Simulation summary

| Compound | Symmetry | Case | Theory | Volume [Å3/atom] |
|---|---|---|---|---|
| MgZrPd2 | P63/mmc | - | HSE06 hybrid DFT | 17.8 |
| FeCo3Pd3 | Imm2 | at 8 GPa | MACE-MPA-0 (machine-learned potential) | 12.7 |
| ordered GaP0.5As0.375Sb0.125 | P3m1 | - | r2SCAN meta-GGA | 22.2 |
| GePbC2 | P3m1 | at 2 GPa | DFT-LDA | 14.7 |